Calculated properties

[PET-OMat-S (machine-learned potential)] Ca2RhAu3Ga4 [P-4m2], neutral antisite rhodium on the gold sublattice (Rh_Au) (4-fold site), 30-atom supercell, elemental reference states: defect formation energy = -0.65 eV